We ran harmonic transition-state theory on RPBE//rev-vdW-DF2 on the IrCl(CO)3* + AlCl3* → Ir(CO)3* + AlCl4* step on the (110) surface of IrAl with mixed Al/Ir termination (remark: only an estimate, as no saddle converged; further bonds break past the saddle) and found that its common logarithm of the rate constant of the forward reaction in s⁻¹ per site, at 200 °C and unit coverages is 8.3, its common logarithm of the rate constant of the forward reaction in s⁻¹ per site, at 300 °C and unit coverages is 9.2, its common logarithm of the rate constant of the forward reaction in s⁻¹ per site, at 400 °C and unit coverages is 9.7 and its log₁₀(k_−1/s⁻¹), reverse step, per site with θ = 1 for each reacting adsorbate, T = 300 °C is 5.8. We ran PBEsol ΔSCF on r²SCAN+rVV10 geometries on a C atom (bonded to 3 H and O) of intact adsorbed SiMe3(OMe) on bare Si(100), with buckled dimers (p(2×2)) (coverage 0.85 per nm²) (remark: not checked against measurements; at best metastable, as a reacted form is lower; less sure, as electrons probably drifted into a level that the hole pulls down) and found that its core-level C 1s binding-energy shift (relative to C bonded to 3 H and O in gaseous SiMe3(OMe)) is -0.30 eV.